Calculated properties

| formula | case | method | remark | electric quadrupole coupling constant C_Q of the O-17 nucleus [MHz] | quadrupole asymmetry parameter η |
|---|---|---|---|---|---|
| amorphous InGaZnO4 | O atom (bonded to 2 In and 1 Ga; 3.61 Å from the defect) at an O vacancy (charge +2; the missing O was bonded to 2 In and 1 Zn; nearest metals In at 2.2 Å, Ga at 2.4 Å, Zn at 2.7 Å, Ga at 3.0 Å and In at 3.0 Å) | r2SCAN | such values missed their lab check; a learned potential made the glass; the sign means little, as η is near 1 | 4.10 | 0.94 |